Simulation summary

Task: estimate the r2SCAN meta-GGA result for W₂MoO₉ [P4/mmm, No. 123] (under 8 GPa).
Answer: a-axis lattice constant 3.765 Å, c-axis lattice parameter 11.29 Å, mass per unit volume 6.302 g/cc, mean nearest-neighbour distance 1.881 Å, min. W–1NN distance 1.883 Å and longest W bond length in the first coordination shell 1.887 Å

Q: What does r2SCAN meta-GGA give for Rb2Sn2H5Br [P4/mmm] (at 1 GPa)?
A: The a-axis lattice constant is 4.488 Å, the c-axis lattice parameter is 10.30 Å, the mass per unit volume is 3.949 g/cc and the mean nearest-neighbour distance is 2.433 Å.

Task: estimate the PBE+D3(BJ) result for Ga₂SeS [P3m1, No. 156].
Answer: a-axis lattice constant 3.695 Å, c-axis lattice parameter 31.26 Å, mass per unit volume 4.502 g/cc, mean nearest-neighbour distance 2.417 Å, min. S–1NN distance 2.380 Å and longest S bond length in the first coordination shell 2.380 Å

Q: What does DFT (PBEsol) give for Y₂InGaO₆ [P-6m2, No. 187] (under 12 GPa)?
A: The a-axis lattice constant is 3.515 Å, the c-axis lattice parameter is 11.52 Å, the mass per unit volume is 6.174 g/cc, the mean nearest-neighbour distance is 2.016 Å, the min. Y–1NN distance is 2.225 Å and the longest Y bond length in the first coordination shell is 2.242 Å.

Task: estimate the r2SCAN meta-GGA result for Y₃Pd₄ [R-3, No. 148].
Answer: a-axis lattice constant 13.20 Å, c-axis lattice parameter 5.727 Å, mass per unit volume 7.980 g/cc and mean nearest-neighbour distance 2.849 Å

Task: estimate the DFT (PBEsol) result for LaBi₂ [Cmce, No. 64] (biaxially strained by -2% in the (010) plane).
Answer: a-axis lattice constant 6.421 Å, cell parameter along the b axis 6.519 Å, c-axis lattice parameter 17.69 Å, mass per unit volume 9.988 g/cc, mean nearest-neighbour distance 3.186 Å and min. La–1NN distance 3.262 Å

Q: What does DFT (PBEsol) give for InGa₂AlO₆ [Cm, No. 8] (biaxially strained by +1.5% in the (010) plane)?
A: The a-axis lattice constant is 12.44 Å, the cell parameter along the b axis is 3.067 Å, the c-axis lattice parameter is 6.126 Å, the mass per unit volume is 5.523 g/cc, the mean nearest-neighbour distance is 1.891 Å and the min. O–1NN distance is 1.821 Å.

Task: estimate the r²SCAN+rVV10 result for Al₂B₄N₅P [Cm, No. 8] (under 1 GPa).
Answer: a-axis lattice constant 14.52 Å, cell parameter along the b axis 2.574 Å, c-axis lattice parameter 8.184 Å, mass per unit volume 2.351 g/cc, mean nearest-neighbour distance 1.543 Å and min. Al–1NN distance 1.738 Å

Task: estimate the PBE+U result for Gd₂Mn₁₇C₃ [R-3m, No. 166].
Answer: a-axis lattice constant 8.594 Å and c-axis lattice parameter 12.50 Å

Task: estimate the DFT (PBE) result for InGa₃N₂As₂ [Pm, No. 6] (under 8 GPa).
Answer: a-axis lattice constant 6.031 Å, cell parameter along the b axis 3.598 Å, c-axis lattice parameter 6.283 Å, mass per unit volume 6.113 g/cc, mean nearest-neighbour distance 2.082 Å and min. As–1NN distance 2.335 Å

Task: estimate the r2SCAN meta-GGA result for ZrNbN2 [P4/mmm].
Answer: a-axis lattice constant 3.180 Å, c-axis lattice parameter 4.502 Å, mass per unit volume 7.737 g/cc and mean nearest-neighbour distance 2.249 Å

Q: What does DFT (PBEsol) give for LiInTe2 [P3m1]?
A: The a-axis lattice constant is 4.507 Å, the c-axis lattice parameter is 7.276 Å, the mass per unit volume is 4.889 g/cc and the mean nearest-neighbour distance is 2.711 Å.
In experiments on LiInTe2 (tetragonal, I-42d), the density is 4.87 g/cm³.

Task: estimate the DFT (PBE) result for YHfRu₂ [P4/mmm, No. 123] (biaxially strained by -2.4% in the (001) plane).
Answer: a-axis lattice constant 3.224 Å, c-axis lattice parameter 6.844 Å, mass per unit volume 10.96 g/cc, mean nearest-neighbour distance 2.811 Å, min. Y–1NN distance 2.936 Å and longest Y bond length in the first coordination shell 3.422 Å

Task: estimate the DFT (PBEsol) result for SnWO₅ [Pmc2₁, No. 26].
Answer: a-axis lattice constant 3.542 Å, cell parameter along the b axis 5.179 Å, c-axis lattice parameter 12.55 Å, mass per unit volume 5.517 g/cc, mean nearest-neighbour distance 1.860 Å and longest O bond length in the first coordination shell 2.021 Å

Q: What does rev-vdW-DF2 give for TiMoS₃Se [P3m1, No. 156]?
A: The a-axis lattice constant is 3.274 Å, the c-axis lattice parameter is 24.59 Å, the mass per unit volume is 4.641 g/cc, the mean nearest-neighbour distance is 2.441 Å, the min. Mo–1NN distance is 2.421 Å and the longest Mo bond length in the first coordination shell is 2.543 Å.

Task: estimate the DFT (PBEsol) result for Ga₅AlP₄As₂ [Cm, No. 8].
Answer: a-axis lattice constant 6.752 Å, cell parameter along the b axis 11.70 Å, c-axis lattice parameter 6.754 Å, mass per unit volume 4.286 g/cc, mean nearest-neighbour distance 2.369 Å and angle between the a and c axes of the conventional cell 109.4 deg

Q: What does DFT (PBE) give for TbNi₂Sn₃ [Pbcm, No. 57]?
A: The a-axis lattice constant is 13.18 Å, the cell parameter along the b axis is 6.139 Å and the c-axis lattice parameter is 5.985 Å.

Task: estimate the rev-vdW-DF2 result for FeI2 [P-3m1] (+2% biaxial strain in the (0001) plane).
Answer: a-axis lattice constant 4.038 Å, c-axis lattice parameter 6.544 Å, mass per unit volume 5.565 g/cc, mean nearest-neighbour distance 2.822 Å, min. I–1NN distance 2.822 Å and longest I bond length in the first coordination shell 2.822 Å
As measured, unstrained FeI2 (CdI2 type, P-3m1) has a = 4.04, c = 6.74 Å. As measured, unstrained FeI2 (P-3m1) has a density of 5.32 g/cm³.

Q: What does DFT (PBE) give for SiGe₅N₈ [Pm, No. 6] (uniaxial [010] strain of +2.4%)?
A: The a-axis lattice constant is 7.993 Å, the cell parameter along the b axis is 3.152 Å, the c-axis lattice parameter is 8.013 Å, the mass per unit volume is 4.774 g/cc, the mean nearest-neighbour distance is 1.826 Å and the min. N–1NN distance is 1.746 Å.

Q: What does DFT (PBE) give for Ge₂HfZrO₆ [R3m, No. 160] (under 6 GPa)?
A: The a-axis lattice constant is 5.784 Å, the c-axis lattice parameter is 14.29 Å, the mass per unit volume is 6.150 g/cc, the mean nearest-neighbour distance is 2.000 Å and the mean bond length between the Ge site and its 3 nearest neighbours is 1.998 Å.

Q: What does DFT (PBE) give for CsPbSnI₅ [Fmmm, No. 69]?
A: The a-axis lattice constant is 12.94 Å, the cell parameter along the b axis is 12.95 Å, the c-axis lattice parameter is 17.01 Å, the mass per unit volume is 5.095 g/cc, the mean nearest-neighbour distance is 3.225 Å and the min. Cs–1NN distance is 4.044 Å.

Q: What does PBE+D3(BJ) give for W₃MoS₈ [P-6m2, No. 187] (biaxially strained by -0.75% in the (0001) plane)?
A: The a-axis lattice constant is 3.129 Å, the c-axis lattice parameter is 24.32 Å, the mass per unit volume is 7.278 g/cc, the mean nearest-neighbour distance is 2.401 Å, the min. S–1NN distance is 2.395 Å and the longest S bond length in the first coordination shell is 2.403 Å.

Q: What does DFT (PBE) give for PdNi₃Ge₄ [Pm, No. 6] (under 6 GPa)?
A: The a-axis lattice constant is 5.444 Å, the cell parameter along the b axis is 3.472 Å, the c-axis lattice parameter is 5.880 Å, the mass per unit volume is 8.561 g/cc, the mean nearest-neighbour distance is 2.372 Å and the min. Ni–1NN distance is 2.307 Å.

Task: estimate the DFT (PBEsol) result for SnGe [Pmma, No. 51] (uniaxial [100] strain of -0.8%).
Answer: a-axis lattice constant 4.267 Å, cell parameter along the b axis 4.328 Å, c-axis lattice parameter 6.174 Å, mass per unit volume 5.573 g/cc, mean nearest-neighbour distance 2.586 Å and min. Sn–1NN distance 2.646 Å